Calculated properties

| Crystal | Symmetry | Case | Method | Result |
|---|---|---|---|---|
| gamma′-Ni$_{4}$N | - | - | LAK | magnetic moment 0.4 μB/atom |
| InZn$_{5}$V$_{2}$ | C222 | - | PBEsol | magnetic moment 0.6 μB/atom |
| Al$_{2}$Pd | I4/mmm | - | PET-OMAD-S (machine-learned potential) | formation energy -0.6 eV/atom |
| HfZnN$_{2}$ | P3m1 | +4.5% uniaxial strain along [0001] | PBEsol | volume 12 Å³/atom |